DFT results

Mn3Ga (Pm-3n)
functional: PET-OMat-S (machine-learned potential)
longitudinal speed of sound in a polycrystal: 6.131 km/s
transverse speed of sound in a polycrystal: 3.518 km/s
elastic Debye temperature: 513.6 K

MnRh (Pm-3m)
functional: MACE-MPA-0 (machine-learned potential)
longitudinal speed of sound in a polycrystal: 5.650 km/s
transverse speed of sound in a polycrystal: 2.896 km/s
elastic Debye temperature: 399.2 K